According to rev-vdW-DF2, O2 on the bare aluminum (111) surface (coverage 0.91 per nm², reacted: split into 2 × O (on Al), 1 O-O bond opened) (remark: the same calculation in r2SCAN+rVV10 missed its lab check) has a reactive chemisorption energy, gas-phase reference (negative = exothermic) of -9.25 eV.

According to r2SCAN+rVV10, BCl3 adsorbate on a clean amorphous InGaZnO4 substrate (coverage 0.86 per nm², reacted: split into BCl2 (on O and Zn) and Cl (on Ga), 1 B-Cl bond opened) (remark: not checked against measurements; one small patch, and a learned potential made the glass; other products may be lower) has a reactive chemisorption energy, gas-phase reference (negative = exothermic) of -3.30 eV.

According to r2SCAN+rVV10, 1,3-dimethylimidazol-2-ylidene adsorbed on amorphous SiO2 with 2.1 OSiMe3 and 2.1 OH per nm² (coverage 0.69 per nm², reacted: C5H9N2 (with H from the surface, unbound)) (remark: not checked against measurements; one small patch, and a learned potential made the glass; the surface is metastable, as it has a lower form; other products may be lower) has a reactive chemisorption energy, gas-phase reference (negative = exothermic) of -1.65 eV.

At the ωB97M-V//r2SCAN+rVV10 level, acetylacetone (enol) adsorbed on Si(100)-(2×1), with one NH2 and one H on each dimer, and every NH2 on the same side of the row (coverage 0.85 per nm², reacted: 1 of its O on 1 Si, 1 of its C on 1 Si, inserted into a surface bond, and in the surface 1 Si-Si bond opened) (remark: not checked against measurements; other products may be lower) shows a reactive chemisorption energy, gas-phase reference (negative = exothermic) of -1.45 eV.

At the ωB97M-V//r2SCAN+rVV10 level, NF3 on a-Al2O3 with 7.2 F per nm² (coverage 0.90 per nm², reacted: split into NO (with O from the surface, unbound) and 3 × F (on Al), 3 F-N bonds opened) (remark: not checked against measurements; one small patch, and a learned potential made the glass; the surface is metastable, as it has a lower form; other products may be lower) shows a reactive chemisorption energy, gas-phase reference (negative = exothermic) of -4.83 eV.

At the vdW-DF2 level, N2O on the bare copper (111) surface (coverage 1.14 per nm², reacted: split into N2 (on Cu) and O (on Cu), 1 N-O bond opened) (remark: the same calculation in r2SCAN+rVV10 missed its lab check; other products may be lower) shows a reactive chemisorption energy, gas-phase reference (negative = exothermic) of -2.57 eV.

At the RPBE-D3//r2SCAN+rVV10 level, ClF3 adsorbed on OH-terminated amorphous HfO2 (6.7 OH nm⁻²) (coverage 0.84 per nm², reacted: split into FCl (unbound) and 2 × F (on Hf), 2 Cl-F bonds opened) (remark: not checked against measurements; one small patch, and a learned potential made the glass; other products may be lower) shows a reactive chemisorption energy, gas-phase reference (negative = exothermic) of -2.49 eV.

According to vdW-DF2, Br2 adsorbed on the clean TiN(100) surface (coverage 0.86 per nm², reacted: split into 2 × Br (on Ti), 1 Br-Br bond opened) (remark: the same calculation in r2SCAN+rVV10 missed its lab check) has a reactive chemisorption energy, gas-phase reference (negative = exothermic) of -4.45 eV.

According to r2SCAN+rVV10, InMe3 adsorbed on bare θ-TaN(0001), ending in Ta (coverage 1.12 per nm², reacted: split into InCH3 (on Ta), CH2 (on Ta), H (on Ta) and CH3 (on Ta), 2 In-C and 1 C-H bonds opened) (remark: this method missed its lab check; the surface is metastable, as it has a lower form; other products may be lower) has a reactive chemisorption energy, gas-phase reference (negative = exothermic) of -7.73 eV.

At the ωB97M-V//r2SCAN+rVV10 level, SiCl4 on clean β-Si3N4(0001) (coverage 0.67 per nm², reacted: split into SiCl3 (on N and Si) and Cl (on Si), 1 Si-Cl bond opened) (remark: not checked against measurements; the surface is metastable, as it has a lower form; other products may be lower) shows a reactive chemisorption energy, gas-phase reference (negative = exothermic) of -3.50 eV.

According to r2SCAN+rVV10, BCl3 adsorbed on the clean GaN(10-10) surface (coverage 1.01 per nm², reacted: split into BCl2 (on N) and Cl (on Ga), 1 B-Cl bond opened) (remark: not checked against measurements; other products may be lower) has a reactive chemisorption energy, gas-phase reference (negative = exothermic) of -3.29 eV.

According to rev-vdW-DF2//r2SCAN+rVV10, HCOOH adsorbed on hydroxylated monoclinic ZrO2(-111), with 4.5 bridging OH per nm² (coverage 0.75 per nm², reacted: split into CHO2 (on Zr) and H (on O), 1 O-H bond opened) (remark: not checked against measurements; other products may be lower) has a reactive chemisorption energy, gas-phase reference (negative = exothermic) of -2.08 eV.